When SrMgZrPt2 intermetallic [I-4m2, tetragonal] is calculated with optB86b-vdW, the density of states within about 0.2 eV of the Fermi level is 0.780 states/eV per atom.